Relaxed structures from a DFT study of V at the Σ5 (310)[001] symmetric tilt grain boundary in bcc Mo

They can include metastable forms and reference structures, such as a clean host or a free molecule. Learned potentials proposed many of the starting structures, and made any amorphous part.

A slab (Mo129V), relaxed in r2SCAN with the first 15 atoms held:
130
Lattice="7.8769 4.9818 0 -7.8769 4.9818 0 0 0 37.72" pbc="T T F"
Mo -1.161 1.522 17.173
Mo 1.989 1.522 17.173
Mo -2.737 6.504 17.173
Mo 0.414 6.504 17.173
Mo 3.565 6.504 17.173
Mo -4.721 4.457 18.357
Mo -1.57 4.457 18.357
Mo 1.581 4.457 18.357
Mo 4.732 4.457 18.357
Mo 0.005 9.439 18.357
Mo -1.973 1.498 19.564
Mo 1.178 1.498 19.564
Mo -3.548 6.48 19.564
Mo -0.397 6.48 19.564
Mo 2.754 6.48 19.564
Mo -2.823 3.407 6.493
Mo 0.328 3.407 6.493
Mo 3.479 3.407 6.493
Mo -1.247 8.389 6.493
Mo 1.903 8.389 6.493
Mo -1.251 1.571 7.282
Mo 1.9 1.571 7.282
Mo -2.826 6.553 7.282
Mo 0.324 6.553 7.282
Mo 3.475 6.553 7.282
Mo -4.403 4.505 8.246
Mo -1.252 4.505 8.246
Mo 1.899 4.505 8.246
Mo 5.049 4.505 8.246
Mo 0.323 9.486 8.246
Mo -2.825 2.498 9.29
Mo 0.326 2.498 9.29
Mo 3.477 2.498 9.29
Mo -1.249 7.48 9.29
Mo 1.902 7.48 9.29
Mo -5.977 5.486 10.257
Mo -2.826 5.486 10.257
Mo 0.325 5.486 10.257
Mo 3.476 5.486 10.257
Mo 6.627 5.486 10.257
Mo -4.399 3.504 11.27
Mo -1.248 3.504 11.27
Mo 1.903 3.504 11.27
Mo 5.054 3.504 11.27
Mo 0.327 8.486 11.27
Mo 0.321 1.514 12.265
Mo -4.405 6.496 12.265
Mo -1.254 6.496 12.265
Mo 1.896 6.496 12.265
Mo 5.047 6.496 12.265
Mo -5.981 4.505 13.257
Mo -2.83 4.505 13.257
Mo 0.321 4.505 13.257
Mo 3.471 4.505 13.257
Mo 6.622 4.505 13.257
Mo -1.252 2.519 14.249
Mo 1.899 2.519 14.249
Mo -2.828 7.501 14.249
Mo 0.323 7.501 14.249
Mo 3.474 7.501 14.249
Mo 0.328 0.51 15.247
Mo -4.398 5.492 15.247
Mo -1.247 5.492 15.247
Mo 1.904 5.492 15.247
Mo 5.054 5.492 15.247
Mo -2.84 3.52 16.249
Mo 0.311 3.519 16.249
Mo 3.461 3.519 16.249
Mo -1.265 8.501 16.249
Mo 1.886 8.501 16.249
Mo -3.456 3.494 20.468
Mo -0.305 3.493 20.467
Mo 2.846 3.493 20.468
Mo -1.88 8.475 20.468
Mo 1.27 8.475 20.468
Mo -0.319 0.481 21.474
Mo -5.046 5.462 21.474
Mo -1.895 5.463 21.474
Mo 1.257 5.463 21.474
Mo 4.408 5.462 21.474
Mo -1.888 2.493 22.486
Mo 1.263 2.494 22.486
Mo -3.463 7.475 22.484
Mo -0.313 7.476 22.486
Mo 2.838 7.475 22.483
Mo -6.61 4.479 23.462
Mo -3.46 4.479 23.463
Mo -0.308 4.479 23.46
Mo 2.843 4.48 23.463
Mo 5.994 4.48 23.463
Mo -0.309 1.487 24.46
Mo -5.037 6.469 24.461
Mo -1.885 6.471 24.459
Mo 1.267 6.471 24.458
Mo 4.419 6.469 24.461
Mo -5.044 3.485 25.459
Mo -1.892 3.487 25.46
Mo 1.259 3.487 25.46
Mo 4.412 3.485 25.459
Mo -0.316 8.472 25.47
Mo -0.315 5.476 26.449
Mo -6.626 5.467 26.459
Mo -3.465 5.477 26.451
Mo 2.835 5.477 26.451
Mo 5.997 5.467 26.459
Mo -3.461 2.474 27.454
Mo -0.31 2.466 27.456
Mo 2.841 2.474 27.454
Mo -1.877 7.468 27.458
Mo 1.256 7.468 27.458
Mo -5.044 4.468 28.417
Mo -1.885 4.472 28.423
Mo 1.266 4.472 28.423
Mo 4.425 4.468 28.417
V -0.309 9.453 28.414
Mo -1.877 1.482 29.453
Mo 1.256 1.482 29.453
Mo -3.463 6.476 29.468
Mo -0.311 6.489 29.461
Mo 2.841 6.477 29.468
Mo -3.465 3.545 30.424
Mo -0.316 3.549 30.428
Mo 2.833 3.545 30.425
Mo -1.88 8.528 30.403
Mo 1.248 8.527 30.403
Mo -0.311 0.398 31.186
Mo -5.047 5.379 31.211
Mo -1.89 5.372 31.22
Mo 1.267 5.372 31.22
Mo 4.423 5.379 31.211

A slab (Mo129V), relaxed in r2SCAN with the first 15 atoms held:
130
Lattice="7.8769 4.9818 0 -7.8769 4.9818 0 0 0 37.72" pbc="T T F"
Mo -1.161 1.522 17.173
Mo 1.989 1.522 17.173
Mo -2.737 6.504 17.173
Mo 0.414 6.504 17.173
Mo 3.565 6.504 17.173
Mo -4.721 4.457 18.357
Mo -1.57 4.457 18.357
Mo 1.581 4.457 18.357
Mo 4.732 4.457 18.357
Mo 0.005 9.439 18.357
Mo -1.973 1.498 19.564
Mo 1.178 1.498 19.564
Mo -3.548 6.48 19.564
Mo -0.397 6.48 19.564
Mo 2.754 6.48 19.564
Mo -2.821 3.406 6.502
Mo 0.324 3.387 6.498
Mo 3.471 3.407 6.503
Mo -1.211 8.457 6.535
Mo 1.863 8.454 6.534
Mo -1.244 1.559 7.297
Mo 1.886 1.559 7.296
Mo -2.825 6.573 7.287
Mo 0.322 6.584 7.312
Mo 3.468 6.573 7.287
Mo -1.257 4.51 8.242
Mo 1.896 4.51 8.241
Mo -4.42 4.519 8.255
Mo 5.058 4.519 8.255
V 0.318 9.476 8.287
Mo -2.828 2.506 9.292
Mo 0.323 2.491 9.293
Mo 3.474 2.505 9.292
Mo -1.248 7.491 9.297
Mo 1.894 7.491 9.296
Mo -5.984 5.489 10.26
Mo -2.826 5.494 10.257
Mo 0.322 5.49 10.26
Mo 3.469 5.494 10.256
Mo 6.627 5.489 10.26
Mo -4.402 3.509 11.27
Mo -1.25 3.51 11.268
Mo 1.899 3.51 11.268
Mo 5.05 3.508 11.271
Mo 0.324 8.492 11.267
Mo 0.318 1.517 12.268
Mo -4.408 6.499 12.263
Mo -1.258 6.499 12.266
Mo 1.894 6.499 12.266
Mo 5.044 6.499 12.263
Mo -5.983 4.507 13.257
Mo -2.833 4.508 13.255
Mo 0.318 4.507 13.257
Mo 3.469 4.508 13.255
Mo 6.62 4.507 13.258
Mo -1.254 2.52 14.247
Mo 1.896 2.52 14.247
Mo -2.83 7.502 14.249
Mo 0.321 7.503 14.249
Mo 3.472 7.502 14.248
Mo 0.327 0.511 15.248
Mo -4.399 5.493 15.246
Mo -1.249 5.493 15.247
Mo 1.902 5.493 15.247
Mo 5.053 5.493 15.246
Mo -2.841 3.521 16.247
Mo 0.309 3.52 16.248
Mo 3.46 3.521 16.248
Mo -1.266 8.502 16.248
Mo 1.885 8.502 16.248
Mo -3.456 3.494 20.467
Mo -0.305 3.493 20.467
Mo 2.846 3.493 20.467
Mo -1.88 8.475 20.467
Mo 1.271 8.475 20.467
Mo -0.319 0.481 21.474
Mo -5.045 5.462 21.474
Mo -1.894 5.462 21.474
Mo 1.257 5.462 21.474
Mo 4.408 5.462 21.474
Mo -1.887 2.494 22.485
Mo 1.263 2.494 22.485
Mo -3.463 7.476 22.485
Mo -0.312 7.476 22.485
Mo 2.839 7.476 22.485
Mo -6.609 4.479 23.461
Mo -3.458 4.479 23.461
Mo -0.307 4.479 23.461
Mo 2.843 4.479 23.461
Mo 5.994 4.479 23.461
Mo -0.308 1.489 24.459
Mo -5.034 6.471 24.459
Mo -1.883 6.471 24.459
Mo 1.267 6.471 24.459
Mo 4.418 6.471 24.459
Mo -5.041 3.486 25.462
Mo -1.89 3.486 25.462
Mo 1.26 3.486 25.462
Mo 4.411 3.486 25.462
Mo -0.315 8.468 25.462
Mo -6.616 5.472 26.451
Mo -3.465 5.473 26.451
Mo -0.314 5.472 26.451
Mo 2.837 5.473 26.451
Mo 5.987 5.472 26.451
Mo -3.46 2.473 27.461
Mo -0.309 2.473 27.461
Mo 2.842 2.473 27.461
Mo -1.884 7.454 27.461
Mo 1.266 7.454 27.461
Mo -5.035 4.468 28.43
Mo -1.884 4.468 28.43
Mo 1.267 4.468 28.43
Mo 4.418 4.468 28.43
Mo -0.309 9.45 28.43
Mo -1.884 1.493 29.475
Mo 1.266 1.493 29.475
Mo -3.46 6.475 29.475
Mo -0.309 6.475 29.475
Mo 2.842 6.475 29.475
Mo -3.465 3.541 30.437
Mo -0.314 3.54 30.437
Mo 2.837 3.541 30.437
Mo -1.889 8.522 30.437
Mo 1.262 8.522 30.437
Mo -0.309 0.396 31.227
Mo -5.035 5.378 31.227
Mo -1.885 5.378 31.227
Mo 1.266 5.378 31.227
Mo 4.417 5.378 31.227

A slab (Mo129V, net moment 1.3 μB), relaxed in r2SCAN with the first 15 atoms held:
130
Lattice="7.8769 4.9818 0 -7.8769 4.9818 0 0 0 37.72" pbc="T T F"
Mo -1.161 1.522 17.173
Mo 1.989 1.522 17.173
Mo -2.737 6.504 17.173
Mo 0.414 6.504 17.173
Mo 3.565 6.504 17.173
Mo -4.721 4.457 18.357
Mo -1.57 4.457 18.357
Mo 1.581 4.457 18.357
Mo 4.732 4.457 18.357
Mo 0.005 9.439 18.357
Mo -1.973 1.498 19.564
Mo 1.178 1.498 19.564
Mo -3.548 6.48 19.564
Mo -0.397 6.48 19.564
Mo 2.754 6.48 19.564
Mo -2.824 3.408 6.492
Mo 0.327 3.408 6.492
Mo 3.478 3.408 6.492
Mo -1.248 8.39 6.492
Mo 1.903 8.39 6.492
Mo -1.252 1.572 7.282
Mo 1.899 1.572 7.282
Mo -2.827 6.553 7.282
Mo 0.324 6.553 7.282
Mo 3.475 6.553 7.282
Mo -4.404 4.505 8.245
Mo -1.253 4.506 8.245
Mo 1.898 4.505 8.245
Mo 5.049 4.506 8.245
Mo 0.323 9.487 8.245
Mo -2.825 2.499 9.289
Mo 0.326 2.499 9.289
Mo 3.476 2.499 9.289
Mo -1.25 7.481 9.289
Mo 1.901 7.481 9.289
Mo -5.977 5.487 10.256
Mo -2.826 5.487 10.256
Mo 0.324 5.487 10.256
Mo 3.475 5.487 10.256
Mo 6.626 5.487 10.256
Mo -4.399 3.505 11.27
Mo -1.249 3.505 11.27
Mo 1.902 3.505 11.27
Mo 5.053 3.505 11.27
Mo 0.327 8.487 11.27
Mo 0.32 1.515 12.264
Mo -4.406 6.497 12.264
Mo -1.255 6.497 12.264
Mo 1.896 6.497 12.265
Mo 5.047 6.497 12.264
Mo -5.982 4.506 13.257
Mo -2.831 4.506 13.257
Mo 0.32 4.506 13.257
Mo 3.471 4.506 13.257
Mo 6.622 4.506 13.257
Mo -1.253 2.52 14.248
Mo 1.898 2.52 14.249
Mo -2.828 7.502 14.249
Mo 0.323 7.502 14.248
Mo 3.474 7.502 14.248
Mo 0.328 0.511 15.247
Mo -4.398 5.493 15.247
Mo -1.248 5.493 15.247
Mo 1.903 5.493 15.247
Mo 5.054 5.493 15.247
Mo -2.841 3.52 16.249
Mo 0.31 3.52 16.248
Mo 3.461 3.52 16.248
Mo -1.265 8.502 16.249
Mo 1.886 8.502 16.249
Mo -3.456 3.493 20.469
Mo -0.305 3.493 20.468
Mo 2.846 3.494 20.467
Mo -1.88 8.475 20.466
Mo 1.27 8.476 20.468
Mo -0.319 0.48 21.474
Mo -5.045 5.463 21.474
Mo -1.894 5.463 21.474
Mo 1.257 5.463 21.474
Mo 4.407 5.463 21.474
Mo -1.888 2.493 22.486
Mo 1.262 2.494 22.483
Mo -3.463 7.476 22.486
Mo -0.312 7.476 22.486
Mo 2.839 7.476 22.483
Mo -6.609 4.48 23.463
Mo -3.459 4.478 23.462
Mo -0.309 4.478 23.462
Mo 2.843 4.48 23.462
Mo 5.994 4.478 23.461
Mo -0.308 1.488 24.458
Mo -5.033 6.471 24.462
Mo -1.884 6.471 24.458
Mo 1.266 6.471 24.462
Mo 4.417 6.47 24.458
Mo -5.04 3.485 25.459
Mo -1.89 3.488 25.468
Mo 1.258 3.486 25.459
Mo 4.41 3.487 25.465
Mo -0.315 8.469 25.464
Mo -3.464 5.472 26.45
Mo -0.316 5.472 26.45
Mo -6.615 5.474 26.457
Mo 2.836 5.473 26.457
Mo 5.987 5.474 26.452
Mo -3.463 2.474 27.456
Mo -0.307 2.474 27.456
Mo 2.844 2.47 27.462
Mo -1.885 7.456 27.456
Mo 1.263 7.452 27.462
Mo -5.032 4.462 28.426
Mo 1.264 4.462 28.425
Mo 4.417 4.474 28.432
Mo -0.308 9.456 28.432
Mo -1.884 4.474 28.452
Mo -1.885 1.491 29.482
Mo 1.262 1.496 29.484
Mo -3.463 6.48 29.463
Mo -0.307 6.48 29.463
Mo 2.846 6.479 29.484
Mo -3.469 3.525 30.416
Mo -0.31 3.526 30.416
Mo 2.84 3.547 30.438
Mo -1.889 8.51 30.431
Mo 1.258 8.529 30.438
Mo -0.311 0.391 31.232
Mo -5.004 5.385 31.215
V -1.885 5.418 31.239
Mo 1.234 5.385 31.215
Mo 4.417 5.374 31.231

A slab (Mo129V), relaxed in r2SCAN with the first 15 atoms held:
130
Lattice="7.8769 4.9818 0 -7.8769 4.9818 0 0 0 37.72" pbc="T T F"
Mo -1.161 1.522 17.173
Mo 1.989 1.522 17.173
Mo -2.737 6.504 17.173
Mo 0.414 6.504 17.173
Mo 3.565 6.504 17.173
Mo -4.721 4.457 18.357
Mo -1.57 4.457 18.357
Mo 1.581 4.457 18.357
Mo 4.732 4.457 18.357
Mo 0.005 9.439 18.357
Mo -1.973 1.498 19.564
Mo 1.178 1.498 19.564
Mo -3.548 6.48 19.564
Mo -0.397 6.48 19.564
Mo 2.754 6.48 19.564
Mo -2.823 3.407 6.493
Mo 0.327 3.408 6.493
Mo 3.478 3.408 6.493
Mo -1.248 8.389 6.493
Mo 1.903 8.389 6.493
Mo -1.251 1.571 7.282
Mo 1.899 1.571 7.282
Mo -2.827 6.553 7.282
Mo 0.324 6.553 7.282
Mo 3.475 6.553 7.282
Mo -4.403 4.505 8.245
Mo -1.253 4.505 8.245
Mo 1.898 4.505 8.245
Mo 5.049 4.505 8.245
Mo 0.323 9.487 8.245
Mo -2.825 2.498 9.289
Mo 0.326 2.498 9.289
Mo 3.477 2.498 9.289
Mo -1.25 7.48 9.289
Mo 1.901 7.48 9.289
Mo -5.977 5.487 10.256
Mo -2.826 5.487 10.256
Mo 0.325 5.487 10.256
Mo 3.475 5.487 10.256
Mo 6.626 5.487 10.256
Mo -4.399 3.505 11.27
Mo -1.249 3.505 11.27
Mo 1.902 3.505 11.27
Mo 5.053 3.505 11.27
Mo 0.327 8.487 11.27
Mo 0.32 1.515 12.264
Mo -4.406 6.497 12.264
Mo -1.255 6.497 12.265
Mo 1.896 6.497 12.265
Mo 5.047 6.497 12.265
Mo -5.981 4.506 13.257
Mo -2.831 4.506 13.257
Mo 0.32 4.506 13.257
Mo 3.471 4.506 13.257
Mo 6.622 4.506 13.257
Mo -1.253 2.519 14.248
Mo 1.898 2.519 14.249
Mo -2.828 7.501 14.249
Mo 0.323 7.501 14.248
Mo 3.474 7.501 14.248
Mo 0.328 0.51 15.247
Mo -4.398 5.492 15.247
Mo -1.248 5.492 15.247
Mo 1.903 5.492 15.247
Mo 5.054 5.492 15.247
Mo -2.84 3.52 16.249
Mo 0.31 3.52 16.249
Mo 3.461 3.52 16.249
Mo -1.265 8.501 16.249
Mo 1.886 8.502 16.249
Mo -3.456 3.493 20.467
Mo -0.305 3.493 20.467
Mo 2.845 3.494 20.468
Mo -1.88 8.475 20.467
Mo 1.27 8.475 20.468
Mo -0.318 0.48 21.474
Mo -5.045 5.462 21.473
Mo -1.894 5.462 21.473
Mo 1.256 5.463 21.473
Mo 4.407 5.462 21.475
Mo -1.888 2.494 22.486
Mo 1.263 2.494 22.486
Mo -3.463 7.475 22.484
Mo -0.312 7.475 22.484
Mo 2.838 7.476 22.486
Mo -6.61 4.48 23.463
Mo -3.46 4.479 23.462
Mo -0.307 4.479 23.462
Mo 2.843 4.48 23.462
Mo 5.993 4.479 23.461
Mo -0.309 1.489 24.46
Mo -5.035 6.47 24.46
Mo -1.884 6.47 24.456
Mo 1.267 6.47 24.46
Mo 4.417 6.471 24.46
Mo -5.043 3.485 25.464
Mo -1.891 3.487 25.463
Mo 1.26 3.485 25.465
Mo 4.409 3.486 25.458
Mo -0.315 8.467 25.458
Mo 5.987 5.476 26.448
Mo -6.619 5.47 26.457
Mo -3.466 5.475 26.453
Mo -0.314 5.475 26.453
Mo 2.839 5.47 26.457
Mo -3.461 2.477 27.46
Mo -0.31 2.476 27.461
Mo 2.839 2.47 27.463
Mo -1.886 7.459 27.458
Mo 1.267 7.452 27.463
Mo -5.034 4.47 28.433
Mo -1.885 4.472 28.428
Mo 1.263 4.47 28.433
Mo 4.419 4.469 28.422
Mo -0.313 9.45 28.422
Mo -1.886 1.484 29.467
Mo 1.262 1.492 29.483
Mo -3.453 6.487 29.474
Mo -0.318 6.487 29.474
Mo 2.843 6.473 29.483
Mo 2.862 3.542 30.437
Mo -3.47 3.55 30.437
Mo -0.312 3.551 30.437
Mo 1.234 8.525 30.436
V -1.891 8.562 30.366
Mo -0.356 0.371 31.219
Mo -5.046 5.376 31.224
Mo -1.886 5.388 31.218
Mo 1.274 5.376 31.225
Mo 4.459 5.352 31.22
